Simulation summary

crystal & case & theory & remark & result \\
\hline
adsorbed CH2C(C)CH2 on Al-terminated θ-CuAl2(001) & - & rev-vdW-DF2 & this method missed its lab check; the surface itself rearranges & formation energy (against CH4(g) and H2(g)) 3.89 eV \\
IrO(CH2CHCH2)/Ir(211) & - & RPBE//rev-vdW-DF2 & the same calculation in rev-vdW-DF2 missed its lab check & formation energy (against Ir(s), CH4(g), H2O(g) and H2(g)) 3.43 eV \\
missing O atom near the interface of amorphous Al2O3 with amorphous InGaZn4O7 & 3.8 Å from interface 2 in a-InGaZn4O7, coordinated by 1 Ga, 1 In and 1 Zn, EF at the a-InGaZn4O7 VBM, chemical potential referenced to O2 molecules & HSE06 & one site in one model; not checked against measurements & formation energy (charge +1) 2.41 eV; formation energy (charge 0) 3.82 eV \\
N on O's site in amorphous In-Ga-Zn oxide (In:Ga:Zn = 1:1:2) & at an O site originally bonded to Zn at 1.94 Å, Zn at 2.00 Å, In at 2.12 Å, Ga at 2.14 Å, Fermi level at the conduction band minimum, against ½N2 and ½O2 & r2SCAN & a learned potential made the glass; not checked against measurements, and a related check on crystals missed; a single hole may be bound too weakly; one site in one model & formation energy (charge 0) 4.52 eV \\
Ir(CH2CHCH)/IrSi(011), Si-terminated, axes b < a < c & - & rev-vdW-DF2 & this method missed its lab check & formation energy (against Ir(s), CH4(g) and H2(g)) 3.23 eV \\
H2O impurity (one molecule, intact or as two OH) in amorphous 4:1:1 In-Ga-Zn oxide & at a site beside a void where it rests at charge 0 as two hydroxyls, with O bonded to Ga at 1.86 Å, In at 2.19 Å, and O bonded to Zn at 2.10 Å, In at 2.25 Å, In at 2.27 Å, Fermi level at the conduction band minimum, against water vapour & HSE06 (relaxed in HSE06) & a learned potential made the glass; not checked against measurements, and a related check on crystals missed; without dispersion; one site in one model & formation energy (charge 0) -0.73 eV \\
Ni(CH3CH(CH3)NCHCHNC(CH3)CH3) adsorbed on Ni(111) & - & r2SCAN+rVV10//rev-vdW-DF2 & the same calculation in rev-vdW-DF2 missed its lab check & formation energy (against Ni(s), CH4(g), NH3(g) and H2(g)) 7.63 eV \\
Mo(NH2)Cl(ads) on β-Mo2N(001) (Mo/N-term.) & - & r2SCAN+rVV10//rev-vdW-DF2 & the same calculation in rev-vdW-DF2 missed its lab check; the program warned about an electronic state & formation energy (against Mo(s), HCl(g), NH3(g) and H2(g)) -2.25 eV \\